Simulation summary

transition-state theory on RPBE with r2SCAN+rVV10's prefactor run on a single Mo adatom at a B step (with a triangular microfacet) of Cu(111) (remark: the same calculation in r2SCAN+rVV10 missed its lab check on barriers; the adatom is metastable, as it's lower once it enters or rearranges the surface; the prefactor is assumed, and may be tenfold off; only a scale, as the barrier is under 3 kT) finished: step-down rate per path via exchange with a step-edge atom at 250 °C = 1e+11 s⁻¹, step-down rate per path via exchange with a step-edge atom at 400 °C = 1.6e+11 s⁻¹